First-principles data

Task: estimate the LAK on r2SCAN geometries result for a Ga atom (bonded to 4 O; 2.96 Å from the defect) at an O vacancy with one H 3.6 Å away (charge -1; as H on metal; the missing O was bonded to 1 Ga and 3 Zn; the metals nearest to the vacant site are Zn at 1.2 Å, Ga at 1.6 Å, Zn at 2.4 Å, Ga at 3.0 Å and Ga at 3.5 Å) in amorphous oxide with a metal composition of In:Ga:Zn = 1:3:2 (remark: such values missed their lab check; a learned potential made the glass; metals trap two of the electrons, and in HSE06 such forms are almost never as stable as charge +1).
Answer: gallium-71 quadrupolar coupling C_Q 22.3 MHz

Task: estimate the HSE06 on r2SCAN geometries result for a Ga atom (bonded to 5 O; 3.50 Å from the defect) at an O vacancy holding one H (charge -1; as H on metal; the missing O was bonded to 2 Ga and 2 Zn; nearest metals Ga at 1.6 Å, Ga at 2.1 Å, Zn at 2.4 Å, Zn at 3.3 Å and Zn at 3.4 Å) in amorphous oxide of Ga and Zn in the atomic ratio 2:1 (remark: such values missed their lab check; a learned potential made the glass; metals trap two of the electrons; includes a lasting rearrangement of the glass; the sign means little, as η is near 1).
Answer: gallium-71 quadrupolar coupling C_Q -11.8 MHz

Q: What does r2SCAN meta-GGA give for a Ga atom (bonded to 4 O; 3.81 Å from the defect) at an O vacancy (charge 0; the missing O was bonded to 3 Ga; nearest metals Ga at 1.5 Å, Ga at 1.8 Å, Ga at 2.4 Å, Zn at 3.2 Å and Ga at 3.5 Å) in amorphous oxide of Ga and Zn in the atomic ratio 5:1 (remark: such values missed their lab check; a learned potential made the glass)?
A: The gallium-71 quadrupolar coupling C_Q is -19.4 MHz and the asymmetry parameter of the nuclear quadrupole interaction is 0.13.

Task: estimate the r2SCAN meta-GGA result for a Ga atom (bonded to 4 O; 2.69 Å from the defect) at interstitial H (charge -1; as H on metal; nearest metals Zn at 1.6 Å, Zn at 1.6 Å, Ga at 2.7 Å, Ga at 3.0 Å and Ga at 3.4 Å) in amorphous oxide of Ga and Zn in the atomic ratio 1:1 (remark: such values missed their lab check; a learned potential made the glass; usually not the lowest form at this charge; includes a lasting rearrangement of the glass).
Answer: gallium-71 quadrupolar coupling C_Q 13.1 MHz and asymmetry parameter of the nuclear quadrupole interaction 0.89